crystal	system	theory	remark	result
one Ca atom on free-standing monolayer 1H-MoSe2 with a vacancy of one Mo and all its six Se neighbours	-	RPBE on r2SCAN+rVV10 geometries	not checked against measurements; the empty opening is metastable; assumes that the spin changes freely; leaving the opening costs more	energy barrier for passing through the monolayer from the landing site 0.25 eV
isolated Pb atom on defective free-standing ML GaS (one V_S, upper face)	-	RPBE on r2SCAN+rVV10 geometries	not checked against measurements; assumes that the spin changes freely	penetration barrier from above, relative to the landing site 2.69 eV; E$_{b}$(bottom→top) through the sheet, referenced to the landing site 1.77 eV
one Nb atom on suspended single-layer 1H-MoTe$_{2}$ with one O substituting for Te on the upper side	-	rev-vdW-DF2 on r2SCAN+rVV10 geometries	not checked against measurements; the top is a crossing of two electronic states; a trap on the path costs more to leave; from below, a trap on the path costs more to leave; assumes that the spin changes freely	penetration barrier from above, relative to the landing site 1.99 eV; E$_{b}$(bottom→top) through the sheet, referenced to the landing site 0.35 eV
one Ca atom on suspended single-layer 1H-WSe$_{2}$ with one O substituting for Se on the upper side	-	HSE06+rVV10 on r2SCAN+rVV10 geometries	not checked against measurements; assumes that the spin changes freely	penetration barrier from above, relative to the landing site 4.50 eV; E$_{b}$(bottom→top) through the sheet, referenced to the landing site 3.51 eV
one Zr atom on substrate-free monolayer 1H-MoSe$_{2}$ with a Mo-centred vacancy complex that includes all six Se neighbours, three from each face	-	HSE06+rVV10 on r2SCAN+rVV10 geometries	not checked against measurements; the empty opening is metastable; a trap on the path costs more to leave; leaving the opening costs more	energy barrier for passing through the monolayer from the landing site 0.00 eV
isolated Zr atom on defective free-standing ML 1T-TiS$_{2}$ (one V_S, upper S sublayer)	-	rev-vdW-DF2 on r2SCAN+rVV10 geometries	not checked against measurements; the atom pulls one of the sheet's from its place; a trap on the path costs more to leave; from below, a trap on the path costs more to leave; assumes that the spin changes freely	penetration barrier from above, relative to the landing site 0.68 eV; E$_{b}$(bottom→top) through the sheet, referenced to the landing site 0.73 eV
one O atom on free-standing monolayer h-BN with a six-atom hole (one ring)	-	r2SCAN+rVV10	r2SCAN+rVV10 missed the one such barrier measured; the atom falls into the opening, which then holds it; leaving the opening costs more	energy barrier for passing through the sheet from the landing site 0.00 eV
free-standing defect-free H-phase MoS$_{2}$ monolayer with one Pt adatom, at 6% biaxial tensile strain	-	HSE06+rVV10 on r2SCAN+rVV10 geometries	not checked against measurements; assumes that the spin changes freely	energy barrier for passing through the monolayer from the landing site 0.78 eV
isolated Pb atom on defective free-standing ML 1T-SnS$_{2}$ (one V_S, upper S sublayer)	-	r2SCAN+rVV10	not checked against measurements	penetration barrier from above, relative to the landing site 1.95 eV; E$_{b}$(bottom→top) through the sheet, referenced to the landing site 1.89 eV
one Ga atom on suspended single-layer 1H-WSe$_{2}$ with one O substituting for Se on the upper side	-	RPBE on r2SCAN+rVV10 geometries	not checked against measurements	penetration barrier from above, relative to the landing site 3.95 eV; E$_{b}$(bottom→top) through the sheet, referenced to the landing site 3.66 eV
Re single atom + 2 V_Se2 (adjacent columns) in free-standing 1H-WSe$_{2}$ monolayer	-	rev-vdW-DF2 on r2SCAN+rVV10 geometries	not checked against measurements; leaving the opening costs more	energy barrier for passing through the monolayer from the landing site 0.62 eV
one N atom on free-standing graphene with a divacancy whose 4 rim atoms each carry one H	-	HSE06-D3(BJ) on r2SCAN+rVV10 geometries	r2SCAN+rVV10 missed the one such barrier measured; an electronic state is unsure; a trap on the path costs more to leave; assumes that the spin changes freely; partly strain, at r2SCAN+rVV10's lattice constant	energy barrier for passing through the sheet from the landing site 1.78 eV
one B atom on free-standing monolayer h-BN with a 21.8° tilt boundary of pentagons and heptagons, with B-B bonds	relaxed defect has inequivalent sides, one taken as the top	r2SCAN+rVV10	r2SCAN+rVV10 missed the one such barrier measured; bonds of the sheet break open; the top is no saddle, but the path's highest minimum; only between two bound sites, not for getting free; leaving the opening costs more; changing places with one of the sheet's atoms may be far easier	barrier to pass through the sheet from where it lands, from above 0.73 eV; translocation barrier from the lower-side landing site 0.00 eV